When the reaction [C5H7O2]* + Ru(C6H6)(chd) → [C5H7O2]Ru(C6H6)* + chd (Ru(C6H6)(chd) = (benzene)(1,3-cyclohexadiene)ruthenium) at a full inhibitor layer of acetylacetone (enol) (bound by Hacac → C5H7O2* + ½ H2; 2.5 per nm²) on bare Ru(0001) (1.57 nm² cell, gas at 10 Pa) is calculated with transition-state theory on r2SCAN+rVV10 (remark: not checked against measurements; from a constrained structure, not a true saddle; with estimated vibrations), the log10 of the net rate per site in s⁻¹ at 150 °C, ignoring competing reactions is -26.2, the log10 of the net rate per site in s⁻¹ at 250 °C, ignoring competing reactions is -21.4 and the log10 of the net rate per site in s⁻¹ at 350 °C, ignoring competing reactions is -18.1.

When the reaction [C10H22Si]H* + RuO4 → [C10H22Si]ORuO2(OH)* at a full inhibitor layer of (dimethylamino)dimethyl(octyl)silane (bound by SiMe2(nOct)(NMe2) + H* → SiC10H23* + C2H7N; 0.7 per nm²) on methylated amorphous SiO2 (a model of SiOCH), with 2.8 Si-CH3 and 1.4 OH per nm² (1.45 nm² cell, gas at 10 Pa) is calculated with transition-state theory on HSE06-D3(BJ)//r2SCAN+rVV10 (remark: not checked against measurements; its electronic state is in doubt; one patch of a glass that a learned potential made; the product can fall back, so it assumes a further step that takes 1 s; the slab may have a lower form; with estimated vibrations), the log10 of the net rate per site in s⁻¹ at 150 °C, ignoring competing reactions is -4.3, the log10 of the net rate per site in s⁻¹ at 250 °C, ignoring competing reactions is -3.3 and the log10 of the net rate per site in s⁻¹ at 350 °C, ignoring competing reactions is -2.6.